Simulation summary

crystal & symmetry & case & functional & remark & result \\
\hline
CuInSn & P4$_2$/mmc, tetragonal & on the lattice of AuInSn & HISS & - & density of states within about 0.2 eV of the Fermi level 0.393 states/eV per atom \\
In6AlP6Sb & R3m & - & PBEsol & without LO-TO splitting & highest zone-center phonon 423 cm⁻¹ \\
stannite Cu$_2$CdGeSe$_4$ & I-42m, tetragonal & +0.8% uniaxial strain along [100] & r²SCAN & - & energy relative to the unstrained cell 0.199 meV/atom; uniaxial stress, positive in tension 0.348 GPa \\
LaAgN & P4/nmm, tetragonal & - & PBEsol & - & resistivity times mean free path, ρλ (in the basal plane) 25.81 10⁻¹⁶ Ω m²; resistivity times mean free path, ρλ (along c) 26.74 10⁻¹⁶ Ω m²; Poisson's ratio (Hill average) 0.278; longitudinal speed of sound in a polycrystal 4.637 km/s; transverse speed of sound in a polycrystal 2.571 km/s; elastic Debye temperature 325.7 K \\